| compound | symmetry | case | functional | result |
|---|---|---|---|---|
| BaSrMgAs2 | Cmc2_1 | calculated at 600 K | r2SCAN+rVV10 | a-axis lattice thermal conductivity 1.4 W/mK; lattice contribution to the b-axis thermal conductivity 0.73 W/mK; phonon thermal conductivity parallel to c 1.1 W/mK |
| PrMnGeO5 | P-1 | calculated at 300 K | r2SCAN+U | lattice thermal conductivity (k_L) 5.0 W/mK; phonon thermal conductivity of the isotopically pure crystal 5.0 W/mK; lattice thermal conductivity κ_L for 100 nm grains 3.4 W/mK; lattice contribution to the thermal diffusivity 2.0 mm²/s; volumetric heat capacity at constant volume 2.50 MJ/(m³ K); heat-capacity-weighted relative anharmonic linewidth (% of phonon frequency) 1.9 |
| brownmillerite-type dicalcium aluminate | - | calculated at 600 K | r²SCAN | a-axis lattice thermal conductivity 3.0 W/mK; lattice contribution to the b-axis thermal conductivity 3.3 W/mK; phonon thermal conductivity parallel to c 3.5 W/mK |
| Y2PdO4 | Pbca | at 300 K | r²SCAN | lattice thermal conductivity (k_L) 8.4 W/mK; phonon thermal conductivity of the isotopically pure crystal 8.5 W/mK; lattice thermal conductivity κ_L for 100 nm grains 6.3 W/mK; lattice contribution to the thermal diffusivity 3.3 mm²/s; volumetric heat capacity at constant volume 2.53 MJ/(m³ K); heat-capacity-weighted relative anharmonic linewidth (% of phonon frequency) 1.9 |